Simulation summary

compound  symmetry  system  method  remark  result
cleavage of the Pt(PF₃)₃–PF₃ bond in gas-phase Pt(PF₃)₄  -  -  B2GP-PLYP-D3(BJ)//ωB97X-D3(BJ)  not checked against measurements  bond dissociation energy at 0 K 1.40 eV
monoclinic HfO₂  P2₁/c  defect pair of nitrogen incorporated on the oxygen sublattice and a fluorine interstitial defect, charge -1, spin 1/2, on the O site with 3 Hf at a mean 2.08 Å, about C1 symmetry, nucleus: N with 3 Hf at 2.10 to 2.15 Å and 1 F at 2.15 Å, part of the defect and with the most spin  PBEsol on HSE06 geometries  this charge is never the stable one  isotropic ¹⁴N hyperfine coupling a 21.0 MHz; axial ¹⁴N hyperfine coupling b (A∥ = a + 2b) 33.9 MHz; quadrupole coupling eQVzz/h of ¹⁴N 5.07 MHz; net spin on the atom (in its Voronoi cell) 0.722 electrons
a-InGaZnO₄ (cooling rate 3 K/ps)  -  In atom (neighbours O at 2.05, 2.09, 2.14, 2.15 and 2.28 Å; nearest metal Zn at 2.83 Å; 4.32 Å from the defect) at an O vacancy (charge +1; the missing O was bonded to 1 In, 1 Ga and 1 Zn; nearest metals In at 2.0 Å, Zn at 2.0 Å, Ga at 2.6 Å, Ga at 3.2 Å and In at 3.8 Å)  HSE06 on r2SCAN geometries  not checked against measurements; a learned potential made the glass; it may ionize in a larger cell; this method's Ga and In couplings were 30 to 70% too small in two measured radicals; the isotropic part lacks core polarization; this form is never the stable one in HSE06  isotropic ¹¹⁵In hyperfine coupling 109 MHz; principal ¹¹⁵In hyperfine value (smallest in size) 107 MHz; principal ¹¹⁵In hyperfine value (middle in size) 107 MHz; principal ¹¹⁵In hyperfine value (largest in size) 113 MHz
zinc-blende InP  -  manganese incorporated on the indium sublattice, q = -1, 5 unpaired spins  HSE06  -  on-site force constant of Mn (in any direction) 6.9 eV/Å²
α-cristobalite SiO2(101) with 4.9 single silanols per nm²  -  reaction O-H* + InMe3 → O-InMe2* + CH4 (first ligand exchange), 1.63 nm² cell  r2SCAN+rVV10  -  length of the new In-O bond in the product 2.12 Å
the gas-phase dissociative ionization e⁻ + Ga(OMe) → Ga⁺ + OCH3 + 2 e⁻  -  -  ωB97M-V//ωB97X-D3(BJ)  not checked against measurements  thermochemical threshold energy at 0 K 9.93 eV
4H-SiC  P6₃mc  tantalum incorporated on the silicon sublattice, 4H structure, charge state +1, at the silicon site coordinated by 4 carbon atoms at 1.88 to 1.89 Å  r²SCAN  such values missed their lab check; the frozen core may make Si's shifts 10 to 20% too large  initial-state Si 2p binding-energy shift from the perfect crystal (mean over 9 atoms 3.1 Å from the defect's centre) 0.49 eV; initial-state Si 2p binding-energy shift from the perfect crystal (mean over 3 atoms 3.2 Å from the defect's centre) 0.50 eV
thermal atomic layer deposition of Rh on Rh(111) using RhH(CO)₄, O₂ and NH₃, pulsed in that order  -  doses: 10 Pa for 2 s then 100 Pa for 10 s then 100 Pa for 10 s, with 5 s purges  a mean-field microkinetic model on r2SCAN+rVV10//rev-vdW-DF2 (worse than guessing on published processes)  this model missed its lab check; the model has no sink for the precursor's carbon, so any that stays limits growth; the slab's lower magnetic state isn't used  lowest temperature of the ALD window (scanned from 50 to 400 °C) 50 °C
reaction TiCl4(g) + 5/2 SiH4(g) → TiSi2(s) + 1/2 SiCl2(g) + 7/2 H2(g) + 3 HCl(g)  -  -  rev-vdW-DF2  this method missed its lab check, putting depositions too far uphill  electronic reaction energy 2.62 eV; reaction free energy with each gas at 1 bar (200 °C) 0.56 eV; reaction free energy with each gas at 1 bar (300 °C) 0.17 eV; reaction free energy with each gas at 1 bar (400 °C) -0.24 eV
SiH₂F* → SiHF* + H* on Ir(211)  -  -  harmonic transition-state theory on rev-vdW-DF2  this method missed its lab check on barriers; a pose with a barely broken bond is lower; the saddle is mainly another motion than the bond's breaking  log10 of the forward rate constant in s⁻¹ (200 °C) 11.9; log10 of the forward rate constant in s⁻¹ (300 °C) 12.1; log10 of the forward rate constant in s⁻¹ (400 °C) 12.3
gas-phase reaction BCl2(NH2) → BCl(NH2) + Cl  -  -  a collision-limit estimate on CCSD(T)//PBE0-D3(BJ)  not checked against measurements  log10 of an upper bound on the high-pressure rate constant in s⁻¹ (200 °C) -37.7; log10 of an upper bound on the high-pressure rate constant in s⁻¹ (300 °C) -28.1; log10 of an upper bound on the high-pressure rate constant in s⁻¹ (400 °C) -21.4
Nb(110) with 0.8 F per nm² on its terrace  -  etch step *Nb + *F → NbF(g) (the Nb is an adatom, and takes F from the terrace), 1.23 nm² cell  transition-state theory on rev-vdW-DF2//r2SCAN+rVV10  not checked against measurements; a higher saddle may lie on the way; its electronic state is in doubt; the products lie above the transition state  log10 of the rate constant of crossing the barrier in s⁻¹ (25 °C) 4.9; log10 of the rate constant of crossing the barrier in s⁻¹ (250 °C) 8.4; log10 of the rate constant of crossing the barrier in s⁻¹ (600 °C) 10.2
surface reaction CHCCC_ads → CHC_ads + C2_ads over Mo(321)  -  -  harmonic transition-state theory on optB88-vdW//rev-vdW-DF2  the same calculation in rev-vdW-DF2 missed its lab check on barriers  log10 of the forward rate constant in s⁻¹ (200 °C) 9.4; log10 of the forward rate constant in s⁻¹ (300 °C) 10.1; log10 of the forward rate constant in s⁻¹ (400 °C) 10.5; log10 of the backward rate constant in s⁻¹ (300 °C, per site at unit coverages) 2.1
Bi₂Ta₃S₆  P6₃/mcm  r2SCAN-relaxed structure  PBEsol + Boltzmann transport with a constant relaxation time  the same calculation in r2SCAN missed its lab check on Hall coefficients for a constant mean free path  ordinary weak-field Hall coefficient at 295 K (negative if electron-like) (field along a) 11.5 ×10⁻¹⁰ m³/C; ordinary weak-field Hall coefficient at 295 K (negative if electron-like) (field along c) 49.1 ×10⁻¹⁰ m³/C; ordinary weak-field Hall coefficient at 295 K (negative if electron-like) (averaged over directions) 24.1 ×10⁻¹⁰ m³/C
solid C9H27PSi3 (SMILES C[Si](C)(C)P([Si](C)(C)C)[Si](C)(C)C)  -  molecular crystal, space group P21/c, Z = 4 in the primitive cell  PBE0-D4//rev-vdW-DF2  the same calculation in rev-vdW-DF2 missed its lab check on differences between like compounds; melting and decomposition are ignored  log10 of the vapor pressure in Pa (25 °C) 1.8; log10 of the vapor pressure in Pa (75 °C) 3.8; log10 of the vapor pressure in Pa (125 °C) 5.3; sublimation temperature at a vapor pressure of 1 Torr 305 K
wurtzite Al₀.₆₇Sc₀.₃₃N with 8.33% B on the cation sublattice  -  (0001) film, in-plane biaxial strain +1%, a single quasi-random Al₂₈Sc₁₆B₄N₄₈ configuration  r2SCAN+rVV10  not checked against measurements  lattice constant a 3.278 Å; lattice constant c 4.856 Å
polar orthorhombic (Pca21) HfO2 with Cd on 3.12% of the cation sites and compensating vacancies on 1.56% of the O sites  -  stress-free, one quasi-random Hf31CdO63 cell  LDA  not checked against measurements  lattice constant a 5.183 Å; lattice constant b 4.977 Å; lattice constant c 5.016 Å
RuAl  Pm-3m  randomly placed Ru atoms on Al sites, 2.8 per 100 lattice sites, or 6% of the Al sites  GGA-PBEsol  -  shortest distance from Al to the nearest Al 2.90 Å; shortest distance from Al to the nearest Ru 2.52 Å; shortest distance from Ru to the nearest Ru 2.47 Å
zincite (ZnO)  -  nitrogen interstitial defect, charge +1, spin 1, about Cs symmetry, nucleus: O with 1 N at 1.25 Å and 2 Zn at 2.11 to 2.13 Å, 1.25 Å from the atom with the most spin  PBEsol on HSE06 geometries  -  isotropic ¹⁷O hyperfine coupling a -11.0 MHz; axial ¹⁷O hyperfine coupling b (A∥ = a + 2b) 24.7 MHz; quadrupole coupling eQVzz/h of ¹⁷O -6.60 MHz; net spin on the atom (in its Voronoi cell) 0.553 electrons
SiGe (space group F-43m) doped with 2.2×10²⁰ cm⁻³ Ga occupying 0.926% of the Si sublattice  -  long-range-ordered alloy, regularly spaced neutral dopants, constrained to the pristine r2SCAN cell, no SO coupling  r²SCAN  not checked against measurements  shift of the valence band edge on doping (aligned at the host's cores) 0.042 eV; spectral weight kept by the valence band edge 97 %; share of the valence band edge on Ga 1.4 %; shift of the conduction band edge on doping (aligned at the host's cores) 0.017 eV; spectral weight kept by the conduction band edge 99 %; share of the conduction band edge on Ga 0.3 %
amorphous In-Ga-Zn oxide (In:Ga:Zn = 3:1:2)  -  In atom (bonded to 5 O at 2.09 to 2.28 Å), defect-free, quenched sample 6  r²SCAN  such values missed their lab check, which had only other elements; a learned potential made the glass  quadrupole coupling C_Q of ¹¹⁵In 359 MHz; field-gradient asymmetry η 0.40
N-incorporated SiO₂ on the polar surfaces of 4H-SiC  -  C atom (bonded to 1 H at 1.10 Å and 3 Si at 1.92 to 2.15 Å; 2.2 Å from the defect's centre; 0.9 Å into the amorphous SiO2 from the interface at the Si face (0001) of 4H-SiC) at an O vacancy (charge +2; 2.0 Å into the amorphous SiO2 from the interface at the Si face (0001) of 4H-SiC) in a stack  PBEsol ΔSCF on HSE06 geometries  atoms' shifts narrowly missed their lab check; one small model of the interface; atoms move off their sites  core-level C 1s binding-energy shift (relative to the same atom without the defect) 0.85 eV; initial-state part of the C 1s shift (relative to the same atom without the defect) 0.78 eV; final-state (screening) part of the C 1s shift (relative to the same atom without the defect) 0.07 eV
non-crystalline In–Ga–Zn oxide with [In]:[Ga]:[Zn] = 10:1:1  -  O atom (bonded to 2 In and 1 Ga; to 3 In and 1 Ga without the defect; 2.56 Å from the defect) at interstitial H (charge -1; as H on metal; nearest metals In at 1.8 Å, In at 1.9 Å, Ga at 3.1 Å, Ga at 3.3 Å and In at 3.3 Å)  LAK on r2SCAN geometries  such values missed their lab check; a learned potential made the glass; usually not the lowest form at this charge; includes a lasting rearrangement of the glass  quadrupole coupling C_Q of ¹⁷O 5.59 MHz
non-crystalline In–Ga–Zn oxide with [In]:[Ga]:[Zn] = 2:1:3  -  Zn atom (bonded to 4 O at 1.97 to 2.05 Å), pristine, quenched model 2  r²SCAN  such values missed their lab check; a learned potential made the glass; the sign means little, as η is near 1  quadrupole coupling C_Q of ⁶⁷Zn -10.9 MHz; field-gradient asymmetry η 0.90